Calculated properties

[HSE] sinoite (Si2N2O), Mn substitutional on Si, charge +1, spin 1, about C1 symmetry, nucleus: O with 1 Si at 1.66 Å and 1 Mn at 1.68 Å, 1.68 Å from the atom with the most spin: ¹⁷O principal hyperfine coupling constant (smallest in magnitude) = -4.17 MHz, intermediate-magnitude principal value of the ¹⁷O hyperfine tensor = 6.66 MHz, oxygen-17 hyperfine interaction tensor eigenvalue farthest from zero = -7.67 MHz, core contribution to the ¹⁷O Fermi contact term = 0.14 MHz
[HSE] corundum (Al2O3), Y substitutional on Al adjacent to an Y substitutional on Al, charge -1, spin 1/2, about C1 symmetry, nucleus: O with 3 Al at 1.81 to 2.04 Å and 1 Y at 2.26 Å, 3.09 Å from the atom with the most spin: ¹⁷O principal hyperfine coupling constant (smallest in magnitude) = -48.1 MHz, intermediate-magnitude principal value of the ¹⁷O hyperfine tensor = -48.5 MHz, oxygen-17 hyperfine interaction tensor eigenvalue farthest from zero = -58.2 MHz, core contribution to the ¹⁷O Fermi contact term = 1.46 MHz
[HSE] ordered Hf0.5Zr0.5O2 in No. 7, W substitutional on Hf adjacent to the O self-interstitial, polar orthorhombic phase, Hf and Zr in alternate (001) planes, charge +1, spin 1/2, about C1 symmetry, nucleus: O with 2 Zr at 2.02 to 2.16 Å and 1 Hf at 2.09 Å, 2.48 Å from the atom with the most spin (remark: this charge is never the stable one): ¹⁷O principal hyperfine coupling constant (smallest in magnitude) = -0.53 MHz, intermediate-magnitude principal value of the ¹⁷O hyperfine tensor = -0.63 MHz, oxygen-17 hyperfine interaction tensor eigenvalue farthest from zero = -13.4 MHz, core contribution to the ¹⁷O Fermi contact term = 3.34 MHz
[HSE] m-ZrO2, Tc substitutional on Zr, charge -1, spin 1, about C1 symmetry, nucleus: O with 1 Tc at 2.00 Å and 2 Zr at 2.06 to 2.10 Å, 2.0 Å from the atom with the most spin: ¹⁷O principal hyperfine coupling constant (smallest in magnitude) = -1.17 MHz, intermediate-magnitude principal value of the ¹⁷O hyperfine tensor = 5.18 MHz, oxygen-17 hyperfine interaction tensor eigenvalue farthest from zero = -7.63 MHz, core contribution to the ¹⁷O Fermi contact term = 2.82 MHz
[HSE] InGaZnO4 in P2/m, Li on Zn's site next to Sn on Ga's site, Ga and Zn ordered in rows, charge +1, spin 1/2, about C1 symmetry, nucleus: O with 2 Ga at 1.97 to 1.98 Å and 1 Li at 2.14 Å, with the most spin: ¹⁷O principal hyperfine coupling constant (smallest in magnitude) = 70.5 MHz, intermediate-magnitude principal value of the ¹⁷O hyperfine tensor = 72.5 MHz, oxygen-17 hyperfine interaction tensor eigenvalue farthest from zero = -301 MHz, core contribution to the ¹⁷O Fermi contact term = 107 MHz
[HSE] MgO (magnesium oxide), Pt substitutional on Mg, charge -1, spin 1/2, about D4h symmetry, nucleus: O with 5 Mg at 1.99 to 2.13 Å and 1 Pt at 2.25 Å, 2.25 Å from the atom with the most spin, mean of 4 alike: ¹⁷O principal hyperfine coupling constant (smallest in magnitude) = -51.3 MHz, intermediate-magnitude principal value of the ¹⁷O hyperfine tensor = -51.3 MHz, oxygen-17 hyperfine interaction tensor eigenvalue farthest from zero = -86.4 MHz, core contribution to the ¹⁷O Fermi contact term = 8.64 MHz
[HSE] m-HfO2, La substitutional on Hf adjacent to a Si substitutional on Hf, charge 0, spin 1/2, about C1 symmetry, nucleus: O with 1 O at 2.10 Å and 3 Hf at 2.11 to 2.17 Å, with the most spin (remark: a lower, rearranged state exists): ¹⁷O principal hyperfine coupling constant (smallest in magnitude) = 12.3 MHz, intermediate-magnitude principal value of the ¹⁷O hyperfine tensor = 12.9 MHz, oxygen-17 hyperfine interaction tensor eigenvalue farthest from zero = -253 MHz, core contribution to the ¹⁷O Fermi contact term = 75.8 MHz
[HSE] cubic Y2O3 in Ia-3, Hf on Y's site next to a vacancy of Y, charge -1, spin 1/2, on the Y site with 6 O at a mean 2.28 Å and the Y site with 6 O at a mean 2.28 Å, about C1 symmetry, nucleus: O with 4 Y at 2.26 to 2.33 Å, 2.79 Å from the atom with the most spin (remark: this charge is never the stable one): ¹⁷O principal hyperfine coupling constant (smallest in magnitude) = 0.95 MHz, intermediate-magnitude principal value of the ¹⁷O hyperfine tensor = 0.99 MHz, oxygen-17 hyperfine interaction tensor eigenvalue farthest from zero = -20.6 MHz, core contribution to the ¹⁷O Fermi contact term = 5.94 MHz
[HSE] rutile GeO2 in P42/mnm, Os on Ge's site, charge +1, spin 3/2, about D2h symmetry, nucleus: O with 3 Ge at 1.88 to 1.90 Å, 3.92 Å from the atom with the most spin, mean of 8 alike (remark: the ground state is unsure): ¹⁷O principal hyperfine coupling constant (smallest in magnitude) = -0.32 MHz, intermediate-magnitude principal value of the ¹⁷O hyperfine tensor = -0.35 MHz, oxygen-17 hyperfine interaction tensor eigenvalue farthest from zero = -1.37 MHz, core contribution to the ¹⁷O Fermi contact term = 0.16 MHz
[HSE] A-La2O3, Ge substitutional on La adjacent to a Si substitutional on La, charge -1, spin 1/2, about C1 symmetry, nucleus: O with 3 La at 2.24 to 2.32 Å, 3.15 Å from the atom with the most spin (remark: this charge is never the stable one): ¹⁷O principal hyperfine coupling constant (smallest in magnitude) = -10.2 MHz, intermediate-magnitude principal value of the ¹⁷O hyperfine tensor = -10.3 MHz, oxygen-17 hyperfine interaction tensor eigenvalue farthest from zero = -16.9 MHz, core contribution to the ¹⁷O Fermi contact term = 1.62 MHz
[HSE] rutile SnO2 in P42/mnm, Pd on Sn's site, charge +1, spin 1/2, about C2v symmetry, nucleus: O with 1 Pd at 1.95 Å and 2 Sn at 2.27 Å, with the most spin: ¹⁷O principal hyperfine coupling constant (smallest in magnitude) = 54.9 MHz, intermediate-magnitude principal value of the ¹⁷O hyperfine tensor = 60.2 MHz, oxygen-17 hyperfine interaction tensor eigenvalue farthest from zero = -289 MHz, core contribution to the ¹⁷O Fermi contact term = 103 MHz
[HSE] α-quartz SiO2, S substitutional on O adjacent to a Sn substitutional on Si, charge -1, spin 1/2, about C1 symmetry, nucleus: O with 2 Si at 1.61 Å, 3.33 Å from the atom with the most spin: ¹⁷O principal hyperfine coupling constant (smallest in magnitude) = -16.9 MHz, intermediate-magnitude principal value of the ¹⁷O hyperfine tensor = -16.9 MHz, oxygen-17 hyperfine interaction tensor eigenvalue farthest from zero = -22.0 MHz, core contribution to the ¹⁷O Fermi contact term = 0.92 MHz